DFT-r2SCAN predicts that Nb₆K₂P₃S₆ in P6̄2m has a volume of 20 Å^3/atom.

r2SCAN+rVV10 gives AlPd₂CsGe in P4/nmm a total magnetic moment per atom of 0.0 μB/atom.

DFT-HSE06 gives Mo₆LaO₁₂ in I4/m a total magnetic moment per atom of 0.0 μB/atom.

DFT-r2SCAN predicts that RhNi₂Y₃As₃ in Cmcm has a modulus of rigidity of 51 GPa and a modulus of elasticity of 134 GPa.

DFT-HSE06 predicts that YAgZrF8 in C2/c has a calculated energy gap of 6.0 eV.

As measured, GeTe (R3m) has a density of 6.2 g/cm³ and a cohesive energy of 589 kJ/mol (heats of formation). DFT-r2SCAN gives GeTe in P4₂/ncm a mass per unit volume of 5.47 g/cm³, an energy above the lowest-energy combination of other phases of 91 meV/atom and an atomization energy per atom of 3.05 eV/atom.

DFT-r2SCAN gives a (101̄) slab of MnBiAgTeO₆ in P2₁ an E_surf of 0.7 J/m².

DFT-HSE06 gives Sn₂Mg₂₅As₁₄ in P1 a calculated minimum direct band gap of 1.20 eV.

DFT-HSE06 gives ReMo₄Nb₇O₃₂ in P1 a calculated energy gap of 1.1 eV.

DFT-PBEsol predicts that RuHf₂ in P3̄m1 has a total magnetic moment per atom of 0.0 μB/atom.

DFT-HSE06 predicts that CsGa₄O₄H₃F₈ in Cm has a calculated energy gap of 4.8 eV.

r2SCAN+rVV10 predicts that the (001) surface of Cs2ScHfO3N in P21/m has an E_surf of 0.2 J/m².

DFT-r2SCAN predicts that the (010) surface of Hf3WC4 in Cmmm has an E_surf of 1.8 J/m².

r2SCAN+U gives the (110) surface of Cu2Ti3Ta2O13 in C2/c (remark: may be polar) an E_surf of 1.3 J/m².

DFT-r2SCAN gives Ta₆Bi₆SrBa₂O₂₇ in Immm a volume of 14 Å^3/atom.

r2SCAN+rVV10 predicts that the (0001) surface of TaS2 in P63mc has an E_surf of 0.2 J/m².

HSEsol predicts that LaY3Hf2Ta2N10 in P1 has a formation enthalpy of -1.7 eV/atom.

DFT-r2SCAN gives CdMgLi₂Te₂Br₂ in Pmc2₁ a volume of 30 Å^3/atom.

DFT-r2SCAN gives Ta₂TiHf₄C₆O₂ in P3̄m1 a volume of 12 Å^3/atom.

r2SCAN+rVV10 gives GaCu₃La₅Si₄BrF in R3m a calculated energy gap of 0.0 eV.

r2SCAN+rVV10 predicts that TlLi₂CsSiO₄ in Ima2 has a modulus of rigidity of 28 GPa and a modulus of elasticity of 73 GPa.

As measured, GeF2 (P212121) has a density of 3.64 g/cm³ (orthorhombic, 298 K) and a cohesive energy of 4.19 eV per atom (heats of formation). r2SCAN+rVV10 gives GeF₂ in P2₁2₁2₁ a mass per unit volume of 4.02 g/cm³, an energy above the lowest-energy combination of other phases of 21 meV/atom and an atomization energy per atom of 4.15 eV/atom.

DFT-r2SCAN predicts that TlHf₂B₃ in P3̄m1 has a total magnetic moment per atom of 0.0 μB/atom.

DFT-r2SCAN predicts that Bi₃Pd in P3̄m1 has a bulk modulus of 66 GPa.